BLYP gives hexagonal Na3P (space group P63/mmc) a ΔHf of -0.50 eV per atom. As measured, it has a formation enthalpy of -32 kcal/mol (Na3As type).
r2SCAN meta-GGA predicts that Ta2Mo3 (space group I4/mmm) has an out-of-plane (c-axis) ρλ product of 9.139 10⁻¹⁶ Ω m².